First-principles data

* Ti2MnAu in P4/mmm: DFT (r2SCAN) shear modulus 52.8 GPa, Young's modulus 138 GPa, Poisson ratio 0.30, density 8.89 g/cm³, hydrostatic bulk modulus 117 GPa, universal anisotropy index 1.8
* Ag₂In₂SnS₆ in C2/m: DFT (r2SCAN) electron mass (along b) 0.47 m_e, electron mass (at 4° from a) 0.59 m_e, electron mass (at 4° from the normal to the ab plane) 1.4 m_e